formula; space group; system; method; result
Ga2AlNAs2; P3m1; on the lattice of In2AlNAs2; GGA-PBEsol; electronic DOS in a window of about ±0.2 eV centered on the Fermi energy 0.126 states/eV per atom
C2HgN2S2; C2/m, No. 12; -; rVV10; wavenumber of the lowest-lying optical phonon at the Brillouin zone centre (negative if imaginary) 34.99 cm⁻¹